Within r2SCAN+rVV10 with HSE06 band edges, P63/mmc Tb(0001) on R3m InSe(0001), fit 2 (remark: this method failed a lab check: a barrier's change between two metals on one substrate; 4f levels left out) is found to have an electron barrier of 0.786 eV and a hole barrier of 0.338 eV.
Within r2SCAN+rVV10, monoclinic MoTe2(001)/orthorhombic ZnGeN2(100) (remark: this method failed a lab check: work of separation) is found to have a work of separation of 0.489 J/m².
PtTe2 on HfSSe was studied in r2SCAN+rVV10 with HSE06 band edges (remark: unreliable, as it has next to no gap), where its electron barrier from the lower sheet into the upper equals 0.631 eV.
Within r2SCAN+rVV10, I-42d CuInS2(101) on P42/mnm GeO2(110) is found to have a work of separation of 0.976 J/m², a shortest distance across of 2.26 Å and an interface dipole of -0.244 eV.
the PtSi/AlGaSb2(110) interface was studied in DFT (r2SCAN), where its interface energy equals 0.205 J/m².
Within r2SCAN+rVV10 with HSE06 band edges, the trigonal Ta2C(01-11)/hexagonal K3As(0001) interface (remark: this method failed a lab check: a barrier's change between two metals on one substrate) is found to have an electron barrier of -0.181 eV and a hole barrier of 0.910 eV.
the (10-12) hexagonal GaPtZr surface (space group P-62c) was studied in DFT (r2SCAN), where its surface energy equals 1.8 J/m².
rhombohedral B(01-12)/trigonal CaZn2As2(0001) was studied in r2SCAN+rVV10, where its work of separation equals 1.78 J/m², its shortest distance across equals 1.98 Å and its interface dipole equals 0.932 eV.